Calculated properties

Formula & Symmetry & System & Theory & Remark & Surface energy [J/m2] & measured \\
\hline
AlN(101̄0) slab & - & 8.1 Å thin film & PBE+D3(BJ) & doubtful: it includes the strain energy of another functional's geometry & 2.71 & - \\
Ga3AsSb2 & I-4m2 & (100) surface, 4.2 Å film & PET-OMat-S+D3(BJ) (machine-learned potential) & - & 0.60 & - \\
monoclinic ordered Zr₀.₅Ti₀.₅O₂(010) slab & Pc & 10.0 Å thin film & DFT-PBE & - & 1.22 & - \\
orthorhombic CsHClF(010) slab & Ima2 & 3.4 Å thin film & SevenNet-l3i5 (machine-learned potential) & - & 0.14 & - \\
cubic NiO(110) slab & Fm3̄m & 5.7 Å thin film & PET-OMAD-S (machine-learned potential) & - & 0.98 & - \\
tetragonal CoPdGe(100) slab & P4/nmm & 5.4 Å thin film & optB88-vdW & doubtful: it includes the strain energy of another functional's geometry & 1.76 & - \\
Te & P3121 & (0001) surface, 4.0 Å film & PW91+SOC & doubtful: it includes the strain energy of another functional's geometry & 0.34 & - \\
orthorhombic ordered W₀.₆Mo₀.₄(010) slab & Fmmm & 6.7 Å thin film & RPBE & doubtful: it includes the strain energy of another functional's geometry & 3.16 & - \\
InGaBi2 & P-4m2 & (001) surface, 9.6 Å film & DFT-PBEsol & - & 0.29 & - \\
rhombohedral CuCrS₂(112̄0) slab & R3m & 3.5 Å thin film & DFT-PBEsol & - & 0.56 & - \\
monoclinic ordered In₀.₅Ga₀.₅Sb(010) slab & Cm & 8.6 Å thin film & DFT-PBEsol & - & 0.46 & - \\
CsMgCl3 & P63/mmc & (10-10) surface, 6.2 Å film & DFT-PBEsol & - & 0.11 & - \\
HfZr5Au2Ag & Fmm2 & (100) surface, 9.2 Å film & DFT-r2SCAN & - & 1.85 & - \\
rhombohedral Cs₄PBr(112̄0) slab & R3̄m & 12.5 Å thin film & PET-OMat-S (machine-learned potential) & - & 0.08 & - \\
Pd & Fm-3m & (001) surface, 5.8 Å film & DFT-PBEsol & - & 1.94 & Pd (fcc, Fm-3m): mean surface energy = 2.1 J/m² \\
tetragonal ZrCuSi₂(100) slab & P4/nmm & 5.5 Å thin film & DFT-PBEsol & - & 2.15 & - \\
wurtzite BP(101̄0) slab & P6₃mc & 13.8 Å thin film & DFT-r2SCAN & doubtful: it includes the strain energy of another functional's geometry & 1.60 & - \\
ZrTa2C3 & P-3m1 & (10-10) surface, 8.3 Å film & vdW-DF-cx & doubtful: it includes the strain energy of another functional's geometry & 4.21 & - \\
α-V₂O₅(010) slab & Pmmn & 5.8 Å thin film & PET-OMAD-S (machine-learned potential) & - & 0.68 & - \\
orthorhombic Ru₂Si(100) slab & Pnma & 5.2 Å thin film & DFT-r2SCAN & - & 2.52 & - \\
monoclinic PdNiSi₂(001) slab & P2₁/m & 11.7 Å thin film & MACE-MPA-0 (machine-learned potential) & - & 1.56 & - \\
m-HfO₂(010) slab & - & 5.2 Å thin film & SevenNet-0 (machine-learned potential) & - & 2.29 & - \\
C40 TaSi2 & P6422 & (0001) surface, 8.7 Å film & DFT-PBEsol & - & 2.59 & - \\
tetragonal TiV₄Si₃(101) slab & I4/mcm & 4.2 Å thin film & PET-OMAD-S (machine-learned potential) & - & 2.27 & - \\